Computed values

1. beryllium polonide (BePo) (P6_3mc, No. 186), temperature: 300, bands: hse06, carriers: holes, doping: 19: derived from HSE06 and from r2SCAN's bands fitted to HSE06's (with spin-orbit coupling) calculated energy gap including spin-orbit interaction 1.52 eV